r²SCAN-L run on ZrMoSe4 (space group #8) (remark: doubtful: it includes the strain energy of another functional's geometry) finished: energy of formation = -0.9 eV/atom
DFT (r2SCAN) run on stannite Cu2ZnGeSe4 (space group I-42m) finished: energy of formation = -0.4 eV/atom
DFT (r2SCAN) run on ScPt2Ga (space group P4/mmm) finished: energy of formation = -1.0 eV/atom
hybrid DFT (HSE06) run on MgCdCu4P4 (space group C2/m) (remark: doubtful: it includes the strain energy of another functional's geometry) finished: energy of formation = 0.0 eV/atom